gas-phase dissociation GaMe2(vinyl) → GaMe2 + C2H3 by CCSD(T)//ωB97X-D3(BJ) (remark: not checked against measurements) → ΔE_diss(0 K) 3.68 eV
N(CH3)2* → CH3NCH2* + H* on the N-terminated ε-TaN(10-11) surface by optB88-vdW//rev-vdW-DF2 (remark: not checked against measurements) → ΔE of reaction with adsorbates at infinite separation -1.09 eV
amorphous In-Ga-Zn oxide (In:Ga:Zn = 2:1:1), O atom (bonded to 1 In and 2 Ga; 3.56 Å from the defect) at an O vacancy (charge 0; the missing O was bonded to 3 In and 1 Ga; nearest metals In at 1.5 Å, In at 1.9 Å, Ga at 2.4 Å, In at 2.8 Å and Zn at 3.2 Å) by r²SCAN (remark: not checked against measurements; a learned potential made the glass; includes a lasting rearrangement of the glass; with the core hole its sign may differ) → O 1s XPS binding energy shift (initial-state approximation) referenced to the mean of all O sites in the defect-free film 0.09 eV, initial-state O 1s core-level binding energy shift relative to the same atom in the defect-free structure 0.10 eV
amorphous oxide with a metal composition of In:Ga:Zn = 4:1:1, O atom (neighbours In at 2.08 Å (which has 5 O), In at 2.10 Å (5 O), In at 2.13 Å (6 O); 2.52 Å from the defect) at an O vacancy holding one H (charge +1; as H on metal; the missing O was bonded to 3 In and 1 Zn; nearest metals In at 2.0 Å, In at 2.2 Å, Zn at 2.3 Å, In at 2.4 Å and Zn at 3.2 Å) by LAK on r2SCAN geometries (remark: such values missed their lab check; a learned potential made the glass) → ¹⁷O C_Q 2.42 MHz, EFG tensor asymmetry 0.65
one Mn atom on freestanding graphene with a single C vacancy surrounded by 3 substitutional N atoms in place of its rim atoms by RPBE on r2SCAN+rVV10 geometries (remark: not checked against measurements; assumes that the spin changes freely; leaving the opening costs more) → penetration barrier through the sheet from the landing site 2.05 eV
alpha-quartz SiO2 (P3_221, no. 154), substitutional F impurity at the O site next to a substitutional Al impurity at the Si site, charge -1, spin 1/2, about C1 symmetry, nucleus: Al with 3 O at 1.71 to 1.73 Å and 1 F at 1.76 Å, part of the defect, 2.97 Å from the atom with the most spin by DD-PBE0 on HSE06 geometries (remark: this charge is never the stable one) → e²qQ/h of ²⁷Al 7.69 MHz, Voronoi atomic spin population ρ 0.043 electrons
gas-phase reaction SnMe3(NMe2) → SnMe2(NMe2) + Me by ωB97M(2)//PBE0-D3(BJ) → bond dissociation enthalpy, ΔH_298 282.4 kJ/mol
Mo (Im-3m, no. 229), substitutional I dopant by r2SCAN + defect scattering theory → dρ_0/dc (c → 0) 7.47 μΩ cm per at.%